formula & system & method & remark & standard Gibbs energy change (ΔG°, 25 °C) [kJ/mol] \\
\hline
aqueous conversion of [Ba(C2H6O7P2)(H2O)7] (tricapped trigonal prismatic, singlet, ligand bound by 2 phosphoryl O, protonated at alcohol O and phosphoryl O ×2) to [Ba(C2H6O7P2)(H2O)6] (capped square antiprismatic, singlet, ligand bound by 1 alcohol OH and 2 phosphoryl O, protonated at coordinated alcohol O and phosphoryl O ×2) & balanced by liquid water; ligand, in any protonation state: 1-hydroxyethane-1,1-diphosphonate & LC-ωPBE-D3(BJ)/SMD//B3LYP-D4 with no outer waters & not checked against measurements & -6.6 \\
the aqueous conversion of [Ti(C7H5O3)(OH)(H2O)3]²⁺ (distorted octahedral, singlet, ligand bound by 1 carboxyl O and 1 phenolic O, protonated at carboxyl O) to [TiO(C7H6O3)(H2O)4]²⁺ (octahedral, singlet, ligand bound by 1 carboxyl O, protonated at carboxyl O and phenolic O) & balanced by liquid water; ligand, in any protonation state: salicylate & LC-ωPBE-D3(BJ)/SMD//B3LYP-D4 with no outer waters & not checked against measurements & 16.9 \\
aqueous conversion of [VOF(OH)2(H2O)]⁻ (distorted trigonal bipyramidal, doublet) to [VOF(OH)2]⁻ (tetrahedral, doublet) & balanced by liquid water & LC-ωPBE-D3(BJ)/SMD//B3LYP-D4 with no outer waters & not checked against measurements & 11.4 \\
aqueous conversion of [Sn(C2H8N2)(C2H9N2)(OH)]²⁺ (distorted seesaw, singlet, ligand bound by 3 amine N, protonated at amine N) to [Sn(C2H8N2)2]²⁺ (seesaw, singlet, ligand bound by 4 amine N) & balanced by liquid water; ligand, in any protonation state: ethylenediamine & ωB97M-V/SMD//B3LYP-D4 with no outer waters & not checked against measurements & -18.9 \\
aqueous conversion of [Sn(NH2OH)(H2O)4]²⁺ (roughly square pyramidal, singlet, ligand bound by 1 O on N, protonated at amine N) to [Sn(NH2OH)(H2O)5]²⁺ (pentagonal pyramidal, singlet, ligand bound by 1 O on N, protonated at amine N) & balanced by liquid water; ligand, in any protonation state: hydroxylamine & LC-ωPBE-D3(BJ)/SMD//B3LYP-D4 with no outer waters & not checked against measurements & 9.9 \\
aqueous conversion of [Hf(C4H6NO4)(OH)3(H2O)2] (distorted octahedral, singlet, ligand bound by 1 carboxyl O, protonated at amine N) to [Hf(C4H6NO4)(OH)3(H2O)] (octahedral, singlet, ligand bound by 2 carboxyl O, protonated at amine N) & balanced by liquid water; ligand, in any protonation state: L-aspartate & r2SCAN-D4/SMD//B3LYP-D4 with no outer waters & not checked against measurements & 12.8 \\
aqueous conversion of [FeBr(H2O)5]⁺ (octahedral, quintet) to [FeBr(H2O)4]⁺ (trigonal bipyramidal, quintet) & balanced by liquid water & r2SCAN-D4/SMD//B3LYP-D4 with no outer waters & not checked against measurements & 8.2 \\
the aqueous conversion of [Ce(C3H2O4)2(H2O)4] (square antiprismatic, singlet, ligand bound by 4 carboxyl O) to [Ce(C3H2O4)2(H2O)3] (capped trigonal prismatic, singlet, ligand bound by 4 carboxyl O) & balanced by liquid water; ligand, in any protonation state: malonate & r2SCAN-D4/SMD//B3LYP-D4 with no outer waters & not checked against measurements & 8.3 \\
aqueous conversion of [WO2(H2SiO4)(H3SiO4)(OH)(H2O)]²⁻ (distorted octahedral, singlet, ligand bound by 2 O, protonated at O ×5) to [WO2(H2SiO4)(H3SiO4)(OH)]²⁻ (octahedral, singlet, ligand bound by 3 O, protonated at O ×5) & balanced by liquid water; ligand, in any protonation state: silicate & r2SCAN-D4/SMD//B3LYP-D4 with no outer waters & not checked against measurements & 1.7 \\
the aqueous conversion of [Cd(C2HO4)(H2O)5]⁺ (octahedral, singlet, ligand bound by 1 carboxyl O, protonated at carboxyl O) to [Cd(C2HO4)(H2O)4]⁺ (octahedral, singlet, ligand bound by 2 carboxyl O, protonated at carboxyl O) & balanced by liquid water; ligand, in any protonation state: oxalate & ωB97M-V/SMD//B3LYP-D4 with no outer waters & not checked against measurements & -4.9 \\
the aqueous conversion of [Ce(C4H4O6)(OH)(H2O)5] (distorted pentagonal bipyramidal, doublet, ligand bound by 1 carboxyl O, protonated at alcohol O ×2) to [Ce(C4H4O6)(OH)(H2O)4] (dodecahedral, doublet, ligand bound by 1 alcohol OH and 2 carboxyl O, protonated at alcohol O and coordinated alcohol O) & balanced by liquid water; ligand, in any protonation state: L-tartrate & PBE0-D3(BJ)/SMD//B3LYP-D4 with no outer waters & not checked against measurements & 10.0 \\
aqueous conversion of [Ce(C3H2O4)(OH)(H2O)4]⁺ (distorted pentagonal bipyramidal, singlet, ligand bound by 2 carboxyl O) to [Ce(C3H3O4)(OH)2(H2O)5]⁺ (dodecahedral, singlet, ligand bound by 1 carboxyl O, protonated at carboxyl O) & balanced by liquid water; ligand, in any protonation state: malonate & ωB97M-V/SMD//B3LYP-D4 with no outer waters & not checked against measurements & 20.3 \\